Simulation summary

r2SCAN+rVV10 with HSE06 band edges predicts that the CaS(100) [Fm-3m]/AlInAs2(001) [P-4m2] [zincblende (100)] interface, lattice match 2 has a valence band discontinuity ΔEv (positive if higher in CaS) of -1.88 eV and a conduction band discontinuity ΔEc (positive if higher in CaS) of 0.119 eV.

r2SCAN+rVV10 gives an Y4C5(010) [Pbam]/C(111) [Fd-3m] junction a smallest cross-interface atomic separation of 1.52 Å.

r2SCAN+rVV10 gives Fm-3m AgBr(110) on Pnma LaCrO3(100) a work of separation W_sep of 1.21 J/m2, a smallest cross-interface atomic separation of 2.17 Å and an interfacial dipole of -0.142 eV.

r2SCAN+rVV10 gives a Li2Se(111) [Fm-3m]/CdS(111)B [F-43m] junction, lattice match 3 a work of separation W_sep of 0.897 J/m2, a smallest cross-interface atomic separation of 2.35 Å and an interfacial dipole of -1.19 eV.

GGA-PBEsol gives Ho3Pt2Al4 in P-6, hexagonal a shear modulus G of 48 GPa and a Young modulus of 125 GPa.

In experiments on La (Fm-3m), the bulk modulus is 24.8 GPa (fcc). r²SCAN gives fcc La in Fm-3m a bulk modulus K of 22 GPa.

r²SCAN gives I in Cu a γ_SFE (pure host metal) of 51.1 mJ/m² and a volume misfit of the solute atom of 16.4 Å^3.

r2SCAN+rVV10 predicts that Fm-3m AcH2(110) on Immm CsS(101) has a smallest cross-interface atomic separation of 2.85 Å and an interfacial dipole of 1.13 eV.

GGA-PBEsol predicts that Sc2Hf4Ta3 in P63/mcm, hexagonal has a shear modulus G of 59 GPa and a Young modulus of 152 GPa.

r2SCAN with HSE06 band edges gives WC on BeTe(110) (remark: this method failed a lab check: a barrier's change between two contacts on one III–V crystal; this method failed a lab check: a barrier's change between two nitrides or other such compounds on Si or Ge) a Schottky barrier height for electrons of 1.65 eV and a Schottky barrier height for holes of 0.758 eV.

r2SCAN+rVV10 with HSE06 band edges gives the MgAl2O4(110) [Fd-3m]/CsF(110) [Fm-3m] interface, lattice match 2 a valence band discontinuity ΔEv (positive if higher in MgAl2O4) of 0.956 eV and a conduction band discontinuity ΔEc (positive if higher in MgAl2O4) of 0.880 eV.

r2SCAN+rVV10 gives a BeF2(10-11) [P3121]/SnO2(100) [P42/mnm] junction a work of separation W_sep of 1.13 J/m2, a smallest cross-interface atomic separation of 1.62 Å and an interfacial dipole of 0.982 eV.

r2SCAN+rVV10 with HSE06 band edges gives Li3Sb(111) [Fm-3m] with a ZrB2(10-11) [P6/mmm] overlayer (remark: this method failed a lab check: a barrier's change between two metals on one substrate) a Schottky barrier height for electrons of 0.825 eV and a Schottky barrier height for holes of 0.204 eV.

r²SCAN predicts that SiO2 covered by Pt3Tc (remark: a learned potential made the glass) has a WF_eff of 4.93 eV, a Φm,vac (separated metal slab) of 5.14 eV and an unrelaxed Wad of 0.617 J/m2.

DD-RSH-CAM with spin-orbit coupling gives Y2IrTaO7 in Imma a calculated minimum direct energy gap less the fundamental gap with the dielectric-dependent range-separated hybrid DD-RSH-CAM of 0.53 eV.

r2SCAN+rVV10 gives a BeO(11-20) [P63mc]/CaCN2(11-20) [R-3m] junction a work of separation W_sep of 0.770 J/m2, a smallest cross-interface atomic separation of 1.81 Å and an interfacial dipole of 0.777 eV.

In experiments on Mg on Si, the Schottky barrier for electrons is 0.4 eV (n-type) and the Schottky barrier for holes is 0.56 eV (single crystal, (111) face, p-type, C-V). r2SCAN with HSE06 band edges gives Mg on Si(111) a Schottky barrier height for electrons of 0.459 eV and a Schottky barrier height for holes of 0.660 eV.

r²SCAN gives NiTi2Te4 in C2/m, monoclinic a maximum local magnetic moment of 0.69 μ_B, a spontaneous magnetization of 0.00 T and a Fermi-level spin polarization magnitude of 57 %.

r2SCAN with HSE06 band edges gives MoN on a BAs(001) substrate (remark: this method failed a lab check: a barrier's change between two contacts on one III–V crystal; this method failed a lab check: a barrier's change between two nitrides or other such compounds on Si or Ge) a Schottky barrier height for electrons of 1.14 eV and a Schottky barrier height for holes of 0.622 eV.

r2SCAN+rVV10 with HSE06 band edges predicts that CuAlS2(110) [I-42d] with a TiIr3(110) [Pm-3m] overlayer (remark: this method failed a lab check: a barrier's change between two metals on one substrate) has a Schottky barrier height for electrons of 1.60 eV and a Schottky barrier height for holes of 1.53 eV.

r2SCAN+rVV10 predicts that Cmcm LaRh(010) on Fm-3m CaF2(111) (remark: this method failed a lab check: work of separation) has a work of separation W_sep of 0.458 J/m2.

r²SCAN gives YU2C3 in I4/mmm, tetragonal (no spin) a ΔHf of -0.26 eV atom⁻¹.

r2SCAN+rVV10 with HSE06 band edges gives Fm-3m KH(100) on Pmc21 AlInN2(010) [wurtzite (10-10)], fit 3 a valence band discontinuity ΔEv (positive if higher in KH) of -0.819 eV and a conduction band discontinuity ΔEc (positive if higher in KH) of 1.17 eV.

r2SCAN+rVV10 gives P42/mnm RuO2(101) on C2/c CaGa4O7(100) (remark: this method failed a lab check: work of separation) a work of separation W_sep of 1.98 J/m2.